First-principles data

compound, space group, theory, result
ScHf2Te4, C2/m, r2SCAN+rVV10, zz component of the Sc electric-field-gradient tensor in its principal axis system -3.34 ×10²¹ V/m²; Sc quadrupolar asymmetry parameter ηQ 0.58; unsigned quadrupole coupling constant (QCC) of Sc 17.8 MHz; highest pure quadrupole resonance frequency of scandium 3.68 MHz; zz component of the Hf electric-field-gradient tensor in its principal axis system -9.34 ×10²¹ V/m²; Hf quadrupolar asymmetry parameter ηQ 0.32
GaMgBa3, Cmcm, r2SCAN+rVV10, zz component of the Mg electric-field-gradient tensor in its principal axis system -0.15 ×10²¹ V/m²; Mg quadrupolar asymmetry parameter ηQ 0.33; unsigned quadrupole coupling constant (QCC) of Mg 0.733 MHz; highest pure quadrupole resonance frequency of magnesium 0.215 MHz; zz component of the Ga electric-field-gradient tensor in its principal axis system 0.54 ×10²¹ V/m²; Ga quadrupolar asymmetry parameter ηQ 0.46
CaNi2Cu4, I4/mmm, r²SCAN, zz component of the Ca electric-field-gradient tensor in its principal axis system -0.06 ×10²¹ V/m²; Ca quadrupolar asymmetry parameter ηQ 0.00; unsigned quadrupole coupling constant (QCC) of Ca 0.055 MHz; highest pure quadrupole resonance frequency of calcium 0.012 MHz; zz component of the Ni electric-field-gradient tensor in its principal axis system -0.17 ×10²¹ V/m²; Ni quadrupolar asymmetry parameter ηQ 0.00
LaSrAsS, R3m, r2SCAN+rVV10, zz component of the S electric-field-gradient tensor in its principal axis system -1.10 ×10²¹ V/m²; S quadrupolar asymmetry parameter ηQ 0.00; unsigned quadrupole coupling constant (QCC) of S 1.85 MHz; highest pure quadrupole resonance frequency of sulfur 0.925 MHz